DFT results

At the LAK ΔSCF on r²SCAN geometries level, an In atom (with a share of the trapped electrons; neighbours O at 2.08, 2.13 and 2.15 Å; nearest metal Ga at 2.66 Å; 4.68 Å from the defect) at interstitial H (charge -1; as a hydroxyl; nearest metals Zn at 2.4 Å, Zn at 2.4 Å, Zn at 2.5 Å, In at 2.7 Å and Ga at 2.8 Å) in am-InGaZnO4 (remark: not checked against measurements; a learned potential made the glass; metals trap two of the electrons, and in HSE06 such forms are almost never as stable as charge +1; includes a lasting rearrangement of the glass; without the cell's charged background, about 0.2 eV higher per unit of positive charge) shows an In 3d core-level shift (CLS) from the mean In binding energy in the pristine film of -0.29 eV.